| Compound | Symmetry | Functional | Remark | Result |
|---|---|---|---|---|
| Mg2PtZn | No. 225 | DFT-r2SCAN | - | magnetic moment 0.00 μB per atom |
| YNbN2 | No. 194 | DFT-HSE06 | - | calculated band gap 0.33 eV |
| CaTa2O6 | No. 162 | DFT-HSE06 | - | electronic permittivity 3.70; lowest optical vibration at Γ 23 cm⁻¹; highest vibration at Γ, with the longitudinal shift 778 cm⁻¹; static birefringence 1.91; lowest polar vibration 174 cm⁻¹ |
| BaS3 | No. 113 | r2SCAN+rVV10 | - | static dielectric constant 11.1 |
| Cs2AgBiCl6 double perovskite | - | DFT-r2SCAN | - | electronic permittivity by r2SCAN 3.83 |
| 2H-CuCrO2 | - | r2SCAN+U | - | density 5.62 g/cm³; energy above competing phases -50 meV/atom |
| Sn3SeS2 | No. 14 | DFT-r2SCAN | - | volume 26.6 Å³ per atom |
| Cs4TeS5 | No. 31 | r2SCAN+rVV10 | - | formation energy -1.03 eV per atom |
| FeAs2P2 | No. 20 | DFT-r2SCAN | without LO-TO splitting | highest zone-center phonon 444 cm⁻¹ |
| Sc2HfSe4 | No. 65 | r2SCAN+rVV10 | - | magnetic moment 0.00 μB per atom |
| Lu2In3Sn3 | No. 166 | r2SCAN+rVV10 | - | volume 24.1 Å³ per atom |
| BaLa2O4 | Fd-3m | DFT-HSE06 | - | calculated least direct gap 4.84 eV |
| SrMgPd | No. 62 | DFT-r2SCAN | - | magnetic moment 0.00 μB per atom |
| Ni4Be3Ge | No. 229 | DFT-r2SCAN | - | formation energy -0.34 eV per atom |
| Li2MgCd | No. 225 | DFT-r2SCAN | - | share of sunlight that a flat surface absorbs 21 %; plasmonic quality −ε1/ε2 at 633 nm 0.89; reflectance at 633 nm 68 %; transmittance of daylight through a film 10 nm thick 26 %; contrast of the reflectance between polarisations at 633 nm 0 points; ratio of the second-greatest to the greatest of the three principal plasma energies 1 |
| LaRu2B2 | No. 70 | DFT-r2SCAN | - | density 7.97 g/cm³; energy above competing phases -64 meV/atom; cohesive energy 6.37 eV/atom; states at Fermi level 0.38 per eV per atom |
| CsLa3Te4 | No. 166 | DFT-r2SCAN | - | volume 38.8 Å³ per atom |
| YbNi2Ge2 | No. 139 | DFT-r2SCAN | - | density 9.09 g/cm³; cohesive energy 4.45 eV/atom; states at Fermi level 0.87 per eV per atom |
| Li2BaW2O8 | No. 147 | DFT-r2SCAN | - | magnetic moment 0.00 μB per atom |
| InSn4 | Cmmm | DFT-r2SCAN | - | magnetic moment 0.00 μB per atom |
| Sr2TaN3 | No. 36 | r2SCAN+rVV10 | - | change of the mean refractive index with pressure 4.62 10⁻³ per GPa; largest stress-optic coefficient 4.83 per TPa; largest acousto-optic figure of merit for longitudinal sound 8.55 10⁻¹⁵ s³/kg; largest Brillouin figure n⁷p²/ρv 257 10⁻⁹ m² s/kg |
| Hf2AsN | No. 194 | DFT-r2SCAN | - | calculated band gap 0.00 eV |
| AlPO4 | No. 20 | DFT-HSE06 | - | calculated least direct gap 7.58 eV |
| LuOAt | No. 59 | r2SCAN, of the electrons alone | - | birefringence 0.289; refractive index 2.111 |